First-principles data

PBE0-D3(BJ) gives the gas-phase reaction AsH2(NH2) → AsH2 + NH2 a d_reactant(As-N), leaving ligand of 1.856 Å, a total bond order to the leaving ligand (Wiberg-Mayer analysis) of 0.96, a relaxed force constant of the breaking bond of 277 N/m, a net Bader charge on the leaving group in the reactant of -0.47 e and a D_e to unrelaxed fragments of 284 kJ/mol.

PBE0-D3(BJ) gives the gas-phase reaction AsMe2(NEt2) → AsMe2 + NEt2 a d_reactant(As-N), leaving ligand of 1.855 Å, a total bond order to the leaving ligand (Wiberg-Mayer analysis) of 0.90, a relaxed force constant of the breaking bond of 277 N/m, a net Bader charge on the leaving group in the reactant of -0.49 e and a D_e to unrelaxed fragments of 252 kJ/mol.

PBE0-D3(BJ) predicts that the gas-phase reaction AsCl2(NMe2) → AsCl2 + NMe2 has a d_reactant(As-N), leaving ligand of 1.806 Å, a total bond order to the leaving ligand (Wiberg-Mayer analysis) of 0.99, a relaxed force constant of the breaking bond of 320 N/m, a net Bader charge on the leaving group in the reactant of -0.40 e and a D_e to unrelaxed fragments of 260 kJ/mol.

PBE0-D3(BJ) gives the gas-phase reaction AsMe2(NCO) → AsMe2 + NCO a d_reactant(As-N), leaving ligand of 1.867 Å, a total bond order to the leaving ligand (Wiberg-Mayer analysis) of 0.78, a relaxed force constant of the breaking bond of 256 N/m, a net Bader charge on the leaving group in the reactant of -0.63 e and a D_e to unrelaxed fragments of 352 kJ/mol.